| crystal | symmetry | case | method | remark | result |
|---|---|---|---|---|---|
| TiBiAl2O6 | R3 | Ru on the Ti site, substituted fraction x = 1/4 | BEEF-vdW | - | DOS within ~0.4 eV of EF 0.246 states/eV per atom; spin polarization near EF 64.65 %; net spin magnetization integrated over the cell 2 Bohr magnetons; largest on-site spin moment 0.610 Bohr magnetons |
| La7Ir3 | P63mc | neutral La vacancy defect (site 1 of 3), supercell size: 40 atoms | BLYP | - | DOS within ~0.4 eV of EF 1.086 states/eV per atom |
| W2Mo2P5As3 | Cm | neutral Mo-on-W antisite (next to 3 As and 4 P), 36-atom cell | MVS | - | DOS within ~0.4 eV of EF 0.193 states/eV per atom |
| YbCoIn5 | P4/mmm | Pb on the In site (12-fold site), substituted fraction x = 1/20 | HISS | doubtful | DOS within ~0.4 eV of EF 0.313 states/eV per atom |
| ordered LaPd2Sb1.5As0.5 | P-4m2 | neutral La vacancy defect, supercell size: 30 atoms | r²SCAN+SOC | - | DOS within ~0.4 eV of EF 0.444 states/eV per atom |
| CrIr8 | I4/mmm | Au on the Ir site (next to 1 Cr and 11 Ir), substituted fraction x = 1/24 | r²SCAN+rVV10+SOC | - | DOS within ~0.4 eV of EF 0.813 states/eV per atom |
| Ti5Sn3 | P63/mcm | Ta on the Ti site (15-fold site), substituted fraction x = 1/20 | r2SCAN | - | DOS within ~0.4 eV of EF 0.856 states/eV per atom |
| RuGa2Al6 | P31m | neutral antisite Ru on the Al sublattice (13-fold site), supercell size: 27 atoms | AM05 | - | DOS within ~0.4 eV of EF 0.368 states/eV per atom |
| Pt6Ni5P | Immm | Pd on the Ni site (site 3 of 3), 6.67% Pd-doped | PBEsol | - | DOS within ~0.4 eV of EF 1.291 states/eV per atom; spin polarization near EF -37.41 %; net spin magnetization integrated over the cell 11.38 Bohr magnetons; largest on-site spin moment 0.703 Bohr magnetons |
| In2GaTe2Se | I4mm | neutral antisite Te on the Ga sublattice, supercell size: 30 atoms | PBEsol | - | DOS within ~0.4 eV of EF 0.415 states/eV per atom |
| Ta5Au | Cmmm | - | r2SCAN | - | DOS within ~0.4 eV of EF 0.869 states/eV per atom |
| Sc3RuGa2Al3 | P31m | neutral Ru self-interstitial, supercell size: 27 atoms | PBEsol | - | DOS within ~0.4 eV of EF 0.500 states/eV per atom |
| Hf3AuN | Pm-3m | - | MS2 | - | DOS within ~0.4 eV of EF 0.549 states/eV per atom |
| ZrCu9Zn2 | C2/m | neutral antisite Zr on the Zn sublattice, supercell size: 36 atoms | LDA | - | DOS within ~0.4 eV of EF 0.468 states/eV per atom |
| RuIrNi2Al4 | R-3m | neutral antisite Al on the Ir sublattice, supercell size: 32 atoms | r²SCAN+SOC | - | DOS within ~0.4 eV of EF 0.446 states/eV per atom |
| Y4Ni2InSn4 | P-1 | neutral Sn vacancy defect (3-fold site), supercell size: 33 atoms | SOGGA11 | - | DOS within ~0.4 eV of EF 0.524 states/eV per atom |
| Ca2LaSe3 | P-3m1 | P on the Se site (next to 3 Ca and 3 La), substituted fraction x = 1/12 | AM05 | - | DOS within ~0.4 eV of EF 0.264 states/eV per atom |
| V2Rh9Al | P4/mmm | In substituting for Al, 1 in 4 | SCAN+rVV10 | - | DOS within ~0.4 eV of EF 0.751 states/eV per atom |
| NbPd2Al3 | P4/mmm | vanadium on the Nb site, substituted fraction x = 1/4 | LDA | - | DOS within ~0.4 eV of EF 0.400 states/eV per atom |
| TiCu2 | Cmcm | (010) surface, 6.8 Å film | r2SCAN | - | DOS within ~0.4 eV of EF 0.676 states/eV per atom |
| Mg3La4Y | P4/mmm | - | HSE06 | - | DOS within ~0.4 eV of EF 0.972 states/eV per atom |
| discandium carbide | P-3m1 | Ge on the C site, 11.1% Ge-doped | r2SCAN | - | DOS within ~0.4 eV of EF 0.765 states/eV per atom |
| PtPd3Te8 | P-3m1 | - | v2-sregTM | - | DOS within ~0.4 eV of EF 0.467 states/eV per atom |
| CaMgZn2Al2 | P-3m1 | neutral Zn vacancy defect, supercell size: 36 atoms | LDA | - | DOS within ~0.4 eV of EF 0.400 states/eV per atom |